a normal Si-Si bond with 2 extra H atoms near the interface of SiO₂ on the (001) face of Si₀.₇₅Ge₀.₂₅ strained to Si (1.5 Å into the Si0.75Ge0.25 from interface 1) was studied in HSE06 hybrid DFT (remark: one site in one model; not checked against measurements), where its E_bind(2 H) referenced to free atoms, positive for binding, q = +2 for both initial and final states equals 4.18 eV.
a stack of 6 MoS₂ monolayers in AbA BcB CaC BcB CaC AbA order (sites lettered from the bottom, anions in capitals) was studied in r²SCAN+rVV10 (remark: not checked against measurements), where its difference in mean electrostatic potential at the atomic sites (layer 5 minus layer 4, counted from the bottom) equals -55.6 mV, its Δn_e transferred upwards from layer 4 to layer 5 equals 1.78 ×10¹² cm⁻², its difference in mean electrostatic potential at the atomic sites (layer 6 minus layer 5, counted from the bottom) equals -62.4 mV and its Δn_e transferred upwards from layer 5 to layer 6 equals 1.82 ×10¹² cm⁻².
Within r2SCAN meta-GGA, an In atom (bonded to 6 O; 3.26 Å from the defect) at interstitial H (charge -1; as H on metal; nearest metals Ga at 1.9 Å, Ga at 2.0 Å, In at 2.0 Å, Zn at 2.6 Å and In at 3.3 Å) in amorphous InGaZnO_x (In/Ga/Zn molar ratio 2/3/1) (remark: such values missed their lab check, which had only other elements; a learned potential made the glass; usually not the lowest form at this charge) is found to have a C_Q (e²qQ/h) of ¹¹⁵In of -285 MHz and a quadrupolar asymmetry parameter η_Q of 0.42.
A Ga atom (bonded to 5 O; 3.61 Å from the defect) at an O vacancy holding one H (charge +1; as H on metal; the missing O was bonded to 3 Ga; nearest metals Ga at 1.8 Å, Ga at 2.2 Å, Ga at 2.3 Å, Ga at 3.1 Å and Ga at 3.6 Å) in Ga₂O₃ in the amorphous phase was studied in r2SCAN meta-GGA (remark: such values missed their lab check; a learned potential made the glass; the sign means little, as η is near 1), where its ⁷¹Ga quadrupole coupling constant (C_Q) equals 6.0 MHz and its quadrupolar asymmetry parameter η_Q equals 0.96.
Within r2SCAN meta-GGA, Cl_O-doped α-Ga₂O₃ (R-3c) at 4.17% O-site occupancy (2.6×10^21 cm^-3) (periodic array of neutral dopants, at the undoped r2SCAN lattice, no spin-orbit coupling) (remark: not checked against measurements) is found to have an E_F relative to the CB edge (undoped host, equal number of excess electrons, jellium countercharge) of 1.813 eV.
Within r²SCAN + Landauer transport, chlorine at the (21-31) twin interface in hexagonal close-packed ruthenium (substituting for Ru, 1.07 solute atoms per nm²) (remark: this method missed its lab check on pure metals' clean boundaries; may not be converged) is found to have a segregation-induced change in GB specific resistance of 0.049 fΩ m², a specific resistance of 0.816 fΩ m², an electron reflection coefficient R (mean) of 55.3 % and an area-normalized Landauer conductance of 0.6778 ×10¹⁵ S/m².
Within r²SCAN on HSE06 geometries, F on O's site next to La on Hf's site in HfO2 (Pca21) (charge -1, spin 1/2, on the O site with 3 Hf at a mean 2.10 Å, about C1 symmetry, nucleus: O with 4 Hf at 2.12 to 2.22 Å, 2.12 Å from the atom with the most spin) (remark: this charge is never the stable one; the electron may be partly the host's own) is found to have a ¹⁷O quadrupole coupling constant of 0.86 MHz and an atomic spin population (Voronoi partitioning) of 0.093 electrons.
Within HSE06 on r²SCAN+rVV10 geometries, calcium and tantalum co-doped HfO₂, antipolar orthorhombic phase (Pbca), at 3.12% and 6.25% of cation sites, respectively (stress-free, one quasi-random Hf29Ta2CaO64 cell) (remark: not checked against measurements) is found to have an energy above the polar orthorhombic phase (Pca2_1) of -13.3 meV per formula unit.
The ligand transfer F* + TiCl4 → Cl* + TiFCl3, which hands Cl to a top Zr atom (originally bonded to 6 F) on ZrF₄ (β polymorph), (-111) surface (1.80 nm² cell) was studied in r²SCAN+rVV10, where its ZPE(TS) − ZPE(adsorbed state) equals 0.01 eV, its ZPE(TS) − ZPE(separated reactants) equals 0.02 eV, its zero-point energy contribution to the adsorption energy prior to reaction equals 0.01 eV and its ZPVE correction to ΔE_rxn (separated products relative to separated reactants) equals 0.00 eV.
A surface Zn atom (bonded to 3 S, and to N of the adsorbate; 2.0 Å below the adsorbate-free surface's top heavy atom) beside reacted aniline (bonded to the surface, from which H2S came loose) on zinc-blende ZnS(110), with one H2S for each top Zn, a third of them split into SH and H (coverage 0.82 per nm²) was studied in r²SCAN on r²SCAN+rVV10 geometries (remark: the surface is metastable, as it has a lower form; other products may be lower), where its Bader charge on Zn in the ground state equals 0.99 e and its Bader charge of Zn with the core hole (hole charge included) equals 1.49 e.
The reaction SiH(NMe2)3 → SiH(NMe2)2* + NMe2* (dissociative adsorption) on bare silicon (100) surface with p(2×2) buckled dimers (1.18 nm² cell) was studied in RPBE//r²SCAN+rVV10 (remark: not checked against measurements), where its E_ads before reaction (negative = bound) equals 0.00 eV and its energy of reaction from the separated reactants to the product, minimized over the sites tried equals -1.29 eV.
N-vacancy-assisted migration of N-site Bi in tetragonal TiTaN₂ (I4₁/amd) (an ordered alloy) was studied in optB86b-vdW on r²SCAN geometries (remark: not checked against measurements; activation energies built on it missed their lab check), where its activation energy for migration in the [010] direction equals 2.79 eV, its upper bound on the migration barrier for three-dimensional diffusion equals 2.86 eV and its energy of the highest solute–vacancy exchange transition state above the lowest-energy solute–vacancy pair equals 1.55 eV.